Computed values

[r²SCAN+U] YBiCr2O8 (space group F222): Pugh ratio (K/G) = 2.99, speed of longitudinal sound waves = 5.85 km/s, sound velocity vT (shear mode) = 2.81 km/s, vm = 3.16 km/s, Debye temperature = 394 K, amorphous limit of the lattice thermal conductivity = 1.1 W/(m K)
[r²SCAN + spin-orbit coupling] TlGdMo2O8 (space group P-3m1): spin-only magnetisation = 0.34 T
[DFT (r2SCAN)] Ca4AgO5 (space group I4/m) (remark: elastically unstable): mass per unit volume = 4.28 g/cm^3
[DFT (r2SCAN)] Zr4Ti3Co2 (space group C2/m): CIELAB lightness = 80, CIELAB a* = 1, b* (CIELAB color) = 2, CIELAB chroma C* = 3
[DFT (r2SCAN)] LiNb2B6 (space group P6/mmm): average Bader volume per Li atom = 2.8 Å^3, average Bader volume per Nb atom = 11.6 Å^3, average Bader volume per B atom = 9.1 Å^3
[DFT (r2SCAN)] ZrRhPdAu (space group Pmmm): C44 = 105 GPa, C55 = 104 GPa, C66 = 114 GPa
[DFT (r2SCAN)] Y8C3NS4 (space group R-3m): average Bader volume per Y atom = 14.2 Å^3, average Bader volume per C atom = 20.6 Å^3, average Bader volume per N atom = 18.3 Å^3, average Bader volume per S atom = 26.1 Å^3
[DFT (r2SCAN)] CrPd5Cu4 (space group P4/mmm): density of states at the Fermi level = 0.41 per eV per atom